Calculated properties

1. second intermediate in the aqueous cleavage of the Si-N bond of Si(CH3)(NH2)2-NHSiH3 (a cluster model of SiCN) by two HF, 3 further explicit waters, etchant at 1 mol/L, its parts already together, associative path; at this point: adduct: B3LYP-D4/C-PCM Si–N(leaving group) distance 1.722 Å, new Si–F bond length 1.741 Å, angle subtended at the central atom by the added group and the leaving group 90 degrees
2. TiSi$_{2}$ [Fddd], randomly distributed Ag_Ti substitutional defects, 6.2 per 100 lattice sites, or 19% of the Ti sites, atoms at rest, averaged over directions: PBEsol + Kubo-Greenwood ρ$_{0}$ 178 μΩ·cm, ratio of residual resistivity ρ$_{0}$ to defect content 29 μΩ cm per % of sites
3. RuAl [Pm$\bar{3}$m], vacancy-assisted beryllium migration, on Ru's site, paired with a vacancy of Ru, rich limits set by the pure elements or spontaneous vacancies, ignoring other compounds: optB86b-vdW on r²SCAN geometries (remark: the same calculation in r2SCAN missed its lab check; an upper bound; diffusion in real samples may be far faster) diffusion activation energy at the equilibrium vacancy concentration under Ru-rich conditions 3.72 eV, diffusion activation energy at the equilibrium vacancy concentration under Al-rich conditions 2.47 eV
4. Si-H bond of Si(SiH$_{3}$)F$_{2}$-H, a cluster model of Si, cleaved in water by OH⁻ with N(CH$_{3}$)$_{4}$⁺, 3 further explicit waters, etchant at 1 mol/L, its parts already together, associative path: LC-ωPBE-D3(BJ)/SMD//B3LYP-D4 (remark: this method missed its lab check; no saddle was found, so a constrained structure stands in for it; in ωB97M-V/SMD it lies below a neighboring minimum, so is no barrier from that side) Gibbs free energy of TS2 (Si–H bond cleavage) relative to the separated reactants at 25 °C 6.8 kJ/mol
5. Al on Si's site with added H near the interface of SiO2 on the polar faces of 4H-SiC, 3.2 Å into the 4H-SiC from interface 1, the Si face, (0001), of 4H-SiC against SiO2: HSE06 (remark: one site in one model) total spin magnetic moment (q = 0) 0.00 μ_B
6. ferroelectric orthorhombic HfO$_{2}$, lanthanum incorporated on the hafnium sublattice, net spin 2 μB at charge +1 and 1 μB at charge 0, in a metastable form at charge 0: r2SCAN (remark: the same atoms are lower as another defect; such values missed their lab check) effective phonon energy ħΩ in charge state +1, along the +1/0 configuration coordinate 23 meV, lattice relaxation energy in charge state 0, starting from the relaxed structure of charge state +1 0.85 eV, Huang–Rhys factor in charge state 0, starting from the geometry of charge state +1 22, effective phonon energy ħΩ in charge state 0, along the +1/0 configuration coordinate 30 meV, emission linewidth at 0 K for electron capture by the +1 charge state 0.42 eV
7. CoAl [Pm$\bar{3}$m], randomly distributed Al_Co substitutional defects, 11.8 per 100 lattice sites, or 24% of the Co sites, begun with parallel moments: r²SCAN on PBEsol geometries (remark: this functional tends to overestimate metals' moments) electronic density of states at the Fermi energy, N(E$_{F}$) 0.32 states/(eV atom)
8. the reaction CH3CH2OH* → CH3CHOH* + H* on Mo(110) precovered with 2.9 (CH3)3CN per nm², 1.75 nm² cell: RPBE//rev-vdW-DF2 E$_{a}$,rev (from separately adsorbed products) 1.01 eV